DFT results

## ThNi5P2(101) [Immm], nonmagnetic calculation
r2SCAN meta-GGA results
surface formation energy: 1.68 J/m2

## KCuO2 [Cmcm]
r²SCAN+U results
computed minimum direct band gap: 1.86 eV